Computed values

Calculations on polar orthorhombic (Pca21) ZrO2 with Gd on 6.25% of the cation sites and compensating vacancies on 1.56% of the O sites ((111) film at -1% biaxial strain, one quasi-random Zr30Gd2O63 cell, single domain, axis 1 the long one and 3 along the polarization as counted from fluorite) with DFT (r2SCAN) (remark: not checked against measurements) yield a 31 component of the piezoelectric stress tensor e of -0.57 C/m², a 32 component of the piezoelectric stress tensor e of -1.61 C/m², a 15 component of the piezoelectric stress tensor e of -0.03 C/m² and a 24 component of the piezoelectric stress tensor e of 0.93 C/m².
With r2SCAN+rVV10, we obtain for polar orthorhombic (Pca21) Hf0.5Zr0.5O2 with Ti on 12.5% of the cation sites (stress-free, one quasi-random Hf14Zr14Ti4O64 cell, single domain, axis 1 the long one and 3 along the polarization as counted from fluorite) (remark: not checked against measurements) a 31 component of the piezoelectric stress tensor e of -3.48 C/m², a 32 component of the piezoelectric stress tensor e of -2.54 C/m², a 15 component of the piezoelectric stress tensor e of -0.53 C/m² and a 24 component of the piezoelectric stress tensor e of 0.70 C/m².
Calculations on polar orthorhombic (Pca21) ZrO2 with Al on 18.8% of the cation sites and compensating vacancies on 4.69% of the O sites (stress-free, one quasi-random Zr26Al6O61 cell, single domain, axis 1 the long one and 3 along the polarization as counted from fluorite) with DFT (LDA) (remark: not checked against measurements; the polar phase is strongly distorted) yield a 31 component of the piezoelectric stress tensor e of 0.52 C/m², a 32 component of the piezoelectric stress tensor e of -0.72 C/m², a 15 component of the piezoelectric stress tensor e of 0.22 C/m² and a 24 component of the piezoelectric stress tensor e of 1.14 C/m².